zinc-blende InP [F-43m], Ag on In's site, net spin 1 μB at charge -1 and 0 μB at charge -2
functional: DD-r2SCAN
remark: such barriers missed their lab check, and real ones can be far lower
classical electron-capture energy barrier from the crossing of the configuration-coordinate curves, initial charge -1: 0.70 eV
nonradiative electron capture barrier in the Marcus approximation, charge state -1 before capture: 0.88 eV
Marcus barrier for hole capture in charge state -2: 0.70 eV

lone Ag ad-atom on Mo(211)
functional: RPBE
remark: the same calculation in r2SCAN+rVV10 missed its lab check on metal adatoms
adsorption energy relative to the free atom (negative = bound): -2.456 eV

amorphous ternary oxide containing gallium and zinc in a mole ratio of 1 to 1, Ga atom (bonded to 4 O; to 5 O without the defect; 3.20 Å from the defect) at interstitial H (charge -1; as H on metal; nearest metals Zn at 1.6 Å, Zn at 1.8 Å, Ga at 3.1 Å, Ga at 3.2 Å and Zn at 3.3 Å)
functional: LAK on r2SCAN geometries
remark: such values missed their lab check; a learned potential made the glass; usually not the lowest form at this charge
⁷¹Ga quadrupolar coupling constant C_Q: 35.3 MHz

dissociation of adsorbed TaCl into adsorbed Ta and Cl on Si-terminated TaSi₂(101̄2) precovered with 15.7 Si per nm², surface cell area 1.53 nm²
functional: optB88-vdW//rev-vdW-DF2
remark: the same calculation in rev-vdW-DF2 missed its lab check on clean surfaces' barriers; the surface itself rearranges; the layer rearranges into a lower form than its reference; an adsorbed state may be short-lived; the layer has a lower arrangement that the search missed; the layer rearranges into a higher form than its reference, and a lower one may exist; the layer is metastable; only an estimate, as no saddle converged
reverse reaction barrier with respect to separately adsorbed products: 0.47 eV